monoclinic zirconia (P21/c, no. 14), nearest-neighbor N_O–H_i pair, charge +1, spin 1/2, on the O site with 3 Zr at a mean 2.09 Å, about C1 symmetry, nucleus: Zr with 6 O at 2.05 to 2.23 Å and 1 N at 2.37 Å, 2.37 Å from the atom with the most spin by hybrid DFT (HSE06) (remark: this charge is never the stable one) -> quadrupolar coupling constant of ⁹¹Zr -37.8 MHz, ηQ 0.75, N↑ − N↓ in the atom's Voronoi cell 0.008 electrons, l = 1 component of the spin population in the atom's PAW sphere 0.002 electrons, Nd↑ − Nd↓ in the atom's PAW sphere 0.001 electrons, f-projected spin magnetization within the atom's PAW sphere 0.001 electrons
ordered Hf0.5Zr0.5O2 (Pc, no. 7), point defect La_Zr, polar orthorhombic phase, Hf and Zr in alternate (001) planes, charge 0, spin 1/2, about C1 symmetry, nucleus: Zr with 7 O at 2.02 to 2.28 Å, 2.12 Å from the atom with the most spin by DD-PBE0 on HSE06 geometries (remark: a lower, rearranged state exists) -> quadrupolar coupling constant of ⁹¹Zr 37.0 MHz, N↑ − N↓ in the atom's Voronoi cell -0.013 electrons